Calculations on the reaction SiHCl3(g) → SiCl3* + H* (dissociative adsorption) at the two atoms of one dimer (bare Si and bare Si) on otherwise passivated Si(001)-(2×1):Cl surface (2.36 nm² surface cell) with transition-state theory on RPBE//r²SCAN+rVV10 (remark: r2SCAN+rVV10 missed its lab check on barriers) yield a log10 of the rate of crossing the barrier in s⁻¹ (from the gas at 1 Torr, per free site, 400 °C) of -8.0, a log10 of the rate of crossing the barrier in s⁻¹ (from the gas at 1 Torr, per free site, 600 °C) of -5.9, a log10 of the rate of crossing the barrier in s⁻¹ (from the gas at 1 Torr, per free site, 800 °C) of -4.5 and a log10 of the rate of crossing the barrier in s⁻¹ (from the gas at 1 Torr, per free site, 1000 °C) of -3.5.
With transition-state theory on RPBE//r²SCAN+rVV10, we obtain for the etch step (*O)3SiH + HF(g) → (*O)3SiF + H2(g) (HF replacing H) on hydroxylated (101) face of α-cristobalite (SiO₂) bearing 4.9 Q³ silanols per nm² (1.63 nm² supercell) (remark: r2SCAN+rVV10 missed its lab check on barriers) a log10 of the rate of crossing the barrier in s⁻¹ (from the gas at 1 Torr, per free site, 250 °C) of -10.9, a log10 of the rate of crossing the barrier in s⁻¹ (from the gas at 1 Torr, per free site, 600 °C) of -5.4, a log10 of the rate constant of crossing the barrier in s⁻¹ (from the adsorbed state, 25 °C) of -17.2, a log10 of the rate constant of crossing the barrier in s⁻¹ (from the adsorbed state, 250 °C) of -4.4 and a log10 of the rate constant of crossing the barrier in s⁻¹ (from the adsorbed state, 600 °C) of 2.4.
With transition-state theory on HSE06-D3(BJ)//r²SCAN+rVV10 with a CCSD(T) cluster correction, we obtain for the reaction AsH3(g) → AsH2* + H* (dissociative adsorption; AsH2 goes to the Si atom and H to the Ge atom) at two bonded surface atoms (bare Si and bare Ge) on otherwise hydrogen-terminated Si(110) surface (surface cell area 1.25 nm²) (remark: r2SCAN+rVV10 missed its lab check on barriers) a log10 of the rate of crossing the barrier in s⁻¹ (from the gas at 1 Torr, per free site, 400 °C) of 2.8, a log10 of the rate of crossing the barrier in s⁻¹ (from the gas at 1 Torr, per free site, 600 °C) of 2.8, a log10 of the rate of crossing the barrier in s⁻¹ (from the gas at 1 Torr, per free site, 800 °C) of 2.8, a log10 of the rate of crossing the barrier in s⁻¹ (from the gas at 1 Torr, per free site, 1000 °C) of 2.8, a log10 of the rate constant of crossing the barrier in s⁻¹ (from the adsorbed state, 400 °C) of 7.8 and a log10 of the rate constant of crossing the barrier in s⁻¹ (from the adsorbed state, 600 °C) of 8.9.